DFT results

HfSnO4 in P2/c / HISS / calculated smallest direct gap: 6.369 eV
Zr4CoNi in I422, neutral Ni-site vacancy, 24-atom cell, chemical potentials of the pure elements / SevenNet-0 (machine-learned potential) / E_f: 1.62 eV
MnCo3 in I4/mmm, (100) surface, 3.5 Å film / HSE06 hybrid DFT / D(E) averaged from about 0.2 eV below to about 0.2 eV above E_F: 0.189 states/eV per atom / spin polarization near E_F: 67.04 % / largest local spin magnetic moment μ_spin: 4.225 Bohr magnetons
ordered In7.5Ga4.5Te6Se5As in Cm, closely spaced dopants / B3LYP (remark: doubtful: it includes the strain energy of another functional's geometry) / pair association energy (negative favors association): -0.471 eV
stannite-type Cu2HgSiTe4, Hg-site W, 1 of 4 replaced / OFR2 (remark: doubtful: the moment doesn't fit the electron count, so bands are partly filled on this k-mesh) / total magnetic moment per cell: 1.777 Bohr magnetons / largest local spin magnetic moment μ_spin: 1.012 Bohr magnetons
Ag2CdSiSeTe3 in Cm / r2SCAN meta-GGA / cell parameter a: 8.703 Å / lattice constant b: 8.814 Å / c lattice constant: 7.573 Å
WO2F2, sheet / DFT (PBEsol) / frequency of the highest optical mode at Γ in the computed cell: 947.5 1/cm
Nb5Se4 in I4/m, Fe substituting for Nb (7-fold site), 1 in 15 / r2SCAN meta-GGA / energy of substitution: 1.11 eV